zinc-blende Si0.5Ge0.5 (F-43m, cubic), Cu-for-Si substitution (CuSi), an ordered alloy, charge -2, spin 1/2, about Cs symmetry, nucleus: Ge with 1 Cu at 2.32 Å and 3 Si at 2.37 to 2.42 Å, 3.72 Å from the atom with the most spin, mean of 2 alike by PBEsol on HSE06 geometries (remark: the isotropic part lacks core polarization) -> ⁷³Ge isotropic HF parameter a -19.7 MHz, ⁷³Ge anisotropic hf coupling A_aniso (A∥ = A_iso + 2A_aniso) -2.62 MHz
diamond-cubic germanium (Fd-3m, cubic), vacancy–vacancy complex (VGe–VGe), at the measured lattice, charge -2, spin 1, about C2h symmetry, nucleus: Ge with 4 Ge at 2.45 to 2.46 Å, 6.71 Å from the atom with the most spin, mean of 2 alike by PBEsol on HSE06 geometries (remark: the ground state is unsure; probably depends on the cell's size; the isotropic part lacks core polarization) -> ⁷³Ge isotropic HF parameter a -4.11 MHz, ⁷³Ge anisotropic hf coupling A_aniso (A∥ = A_iso + 2A_aniso) -0.18 MHz